Simulation summary

substrate-free ZrO2 film with a thickness of 8 cation layers, cut parallel to the (011) plane of the polar Pca21 crystal, unpassivated film, in-plane lattice biaxially strained by +1.5%, c is the polar axis, surface names follow its pre-relaxation polarization
functional: r2SCAN+rVV10
remark: this method missed its lab check; the film left that phase as it relaxed, and what it became depends on the search
relative change in interlayer spacing from the bulk value for cation layers 7 and 8 (layer 1 at the positive face of the polarisation): -39.2 %

a free-standing (101) film of 8 cation layers cut from polar orthorhombic (Pca21) Hf0.5Zr0.5O2, polar axis c, Hf and Zr in alternate planes, at -3% biaxial strain, bare, faces named by its polarization as cut
functional: r2SCAN+rVV10
remark: this method missed its lab check; the film left that phase as it relaxed, and what it became depends on the search
relative change in interlayer spacing from the bulk value for cation layers 7 and 8 (layer 1 at the positive face of the polarisation): -6.8 %